SnTa2O6 (space group C2/c), wavelength: 532 / HSE06 with independent particles, at 532 nm / n at 532 nm (HSE06, for ħω < direct Eg) 2.34 / refractive-index anisotropy Δn at 532 nm from the HSE06 electronic structure (when below the direct energy gap) 0.169